At the r²SCAN level, CoNi2Pt in I4/mmm shows a calculated density of 12.91 g cm⁻³, a decomposition energy (negative if stable) of 30 meV/atom, a cohesive energy (E_coh) of 5.00 eV atom⁻¹ and a N(EF) of 1.05 per eV per atom. At the r²SCAN level, AuLa4LiO8 in Cmmm shows a calculated density of 7.13 g cm⁻³, a decomposition energy (negative if stable) of -25 meV/atom and a cohesive energy (E_coh) of 6.08 eV atom⁻¹. According to r2SCAN+rVV10, lithium hexafluorohafnate in P-31m has a calculated density of 5.29 g cm⁻³, a decomposition energy (negative if stable) of -10 meV/atom and a cohesive energy (E_coh) of 5.44 eV atom⁻¹. According to r²SCAN, cesium hexafluoroantimonate in R-3 has a calculated density of 4.23 g cm⁻³, a decomposition energy (negative if stable) of -99 meV/atom and a cohesive energy (E_coh) of 3.86 eV atom⁻¹. At the rev-vdW-DF2 level, H2Na2Rh in I4/mmm shows a calculated density of 3.86 g cm⁻³, a decomposition energy (negative if stable) of 158 meV/atom and a N(EF) of 0.31 per eV per atom. At the r²SCAN level, Ag3S4Sb in I-42m shows a calculated density of 4.91 g cm⁻³, a decomposition energy (negative if stable) of 14 meV/atom and a cohesive energy (E_coh) of 3.05 eV atom⁻¹. At the r²SCAN level, IrLi2P in P63/mmc shows a calculated density of 6.98 g cm⁻³, a cohesive energy (E_coh) of 4.01 eV atom⁻¹ and a N(EF) of 0.36 per eV per atom. According to r2SCAN+rVV10, Cl5PbY in P-1 has a calculated density of 4.48 g cm⁻³, a decomposition energy (negative if stable) of 3 meV/atom and a cohesive energy (E_coh) of 4.17 eV atom⁻¹. At the PBE level, AlSc4Si4Zr in Amm2 shows a calculated density of 3.65 g cm⁻³, a decomposition energy (negative if stable) of 32 meV/atom, a cohesive energy (E_coh) of 5.20 eV atom⁻¹ and a N(EF) of 0.57 per eV per atom. According to r²SCAN, F13Rh2 in P-1 has a calculated density of 3.51 g cm⁻³, a decomposition energy (negative if stable) of 52 meV/atom and a cohesive energy (E_coh) of 2.77 eV atom⁻¹. According to r²SCAN, Na3NbO8 in I-42m has a calculated density of 3.29 g cm⁻³, a decomposition energy (negative if stable) of 177 meV/atom and a cohesive energy (E_coh) of 4.16 eV atom⁻¹. At the r²SCAN level, silver hydrosulfide in Fdd2 shows a calculated density of 4.18 g cm⁻³, a decomposition energy (negative if stable) of 1 meV/atom and a cohesive energy (E_coh) of 2.86 eV atom⁻¹. At the r²SCAN level, silver copper sulfide in Cmcm shows a calculated density of 6.14 g cm⁻³, a decomposition energy (negative if stable) of 12 meV/atom and a cohesive energy (E_coh) of 3.42 eV atom⁻¹. As measured, it has a density of 6.33 g/cm³ (stromeyerite, calculated from X-ray cell). At the r2SCAN+U level, Fe4K13O17 in P1 shows a calculated density of 2.69 g cm⁻³ and a decomposition energy (negative if stable) of 38 meV/atom. At the r2SCAN+rVV10 level, YTiGe in P4/nmm shows a calculated density of 5.55 g cm⁻³, a decomposition energy (negative if stable) of -49 meV/atom, a cohesive energy (E_coh) of 5.27 eV atom⁻¹ and a N(EF) of 0.37 per eV per atom. At the PBE level, Rh2VZn in Fm-3m shows a calculated density of 9.75 g cm⁻³, a decomposition energy (negative if stable) of -25 meV/atom, a cohesive energy (E_coh) of 4.89 eV atom⁻¹ and a N(EF) of 1.24 per eV per atom. According to r2SCAN+rVV10, Cl2O8Zn in R-3 has a calculated density of 3.17 g cm⁻³, a decomposition energy (negative if stable) of 158 meV/atom and a cohesive energy (E_coh) of 2.74 eV atom⁻¹. According to r2SCAN+U, CrK2O3 in C2/c has a calculated density of 3.22 g cm⁻³. At the r2SCAN+U level, VO in C2/m shows a calculated density of 5.20 g cm⁻³ and a N(EF) of 0.11 per eV per atom. In experiments on VO (Fm-3m), the density is 5.758 g/cm³. At the r²SCAN level, LiMn2O8Ti3 in R3m shows a calculated density of 4.16 g cm⁻³, a decomposition energy (negative if stable) of 44 meV/atom, a cohesive energy (E_coh) of 6.01 eV atom⁻¹ and a N(EF) of 0.22 per eV per atom. According to r²SCAN, gallium germanium telluride in R-3m has a calculated density of 5.21 g cm⁻³, a decomposition energy (negative if stable) of -2 meV/atom and a cohesive energy (E_coh) of 3.29 eV atom⁻¹. Experiment gives it a density of 5.3 g/cm³ (rhombohedral, directly measured, below X-ray density). At the r²SCAN level, B4Os2Re3V3 in Pm shows a calculated density of 14.32 g cm⁻³, a cohesive energy (E_coh) of 6.93 eV atom⁻¹ and a N(EF) of 0.62 per eV per atom. At the r2SCAN+U level, Cl6CrMo in P-31m shows a calculated density of 2.79 g cm⁻³ and a decomposition energy (negative if stable) of 43 meV/atom. At the r²SCAN level, EuPtAl2 in Cmcm shows a calculated density of 7.91 g cm⁻³, a cohesive energy (E_coh) of 4.70 eV atom⁻¹ and a N(EF) of 0.68 per eV per atom. At the r2SCAN+rVV10 level, CaTe2Tl2 in R-3m shows a calculated density of 6.86 g cm⁻³ and a cohesive energy (E_coh) of 3.33 eV atom⁻¹. According to r²SCAN, BeCo2Ge2 in I4/mmm has a calculated density of 7.62 g cm⁻³, a decomposition energy (negative if stable) of 269 meV/atom, a cohesive energy (E_coh) of 4.08 eV atom⁻¹ and a N(EF) of 0.16 per eV per atom. According to r²SCAN, LaNi2O6Y in P21 has a calculated density of 6.68 g cm⁻³, a decomposition energy (negative if stable) of 14 meV/atom and a cohesive energy (E_coh) of 5.93 eV atom⁻¹. At the r²SCAN level, BaBe2N2 in I4/mcm shows a calculated density of 4.53 g cm⁻³, a decomposition energy (negative if stable) of -109 meV/atom and a cohesive energy (E_coh) of 4.99 eV atom⁻¹. According to r²SCAN, NbRuV2 in Fm-3m has a calculated density of 8.62 g cm⁻³, a cohesive energy (E_coh) of 5.77 eV atom⁻¹ and a N(EF) of 0.50 per eV per atom. According to r²SCAN, C2CoCuO6 in P-1 has a calculated density of 4.32 g cm⁻³, a decomposition energy (negative if stable) of 5 meV/atom and a cohesive energy (E_coh) of 5.36 eV atom⁻¹. At the PBE level, Lu2PtSn in Fm-3m shows a calculated density of 12.10 g cm⁻³, a decomposition energy (negative if stable) of 133 meV/atom, a cohesive energy (E_coh) of 5.08 eV atom⁻¹ and a N(EF) of 0.40 per eV per atom. According to r²SCAN, KLaF4 in P-6 has a calculated density of 4.55 g cm⁻³, a decomposition energy (negative if stable) of 5 meV/atom and a cohesive energy (E_coh) of 5.40 eV atom⁻¹.